When interstitial H near the interface of SiO2 on the polar faces of 4H-SiC (model 3) (5.0 Å into the 4H-SiC from interface 1, the Si face, (0001), of 4H-SiC against SiO2, bonded to 1 C + 1 Si at charge +1, bonded to 4 Si at charge -1) is calculated with DFT-HSE06 (remark: one site in one model; its depth differs with its charge; this method missed its lab check), the thermodynamic charge-state transition energy (+1/-1) measured from the valence band top of 4H-SiC is 1.87 eV, the +1/-1 transition level below the CBM of 4H-SiC is 1.27 eV, the thermodynamic transition level ε(+1/-1) relative to the valence band maximum of amorphous SiO2 is 4.32 eV and the Ec − E(+1/-1), amorphous SiO2 is 3.15 eV.